We ran GAM on orthorhombic BNi2Pd in Cmcm and found that its DOS within ~0.2 eV of EF is 0.614 states/eV per atom.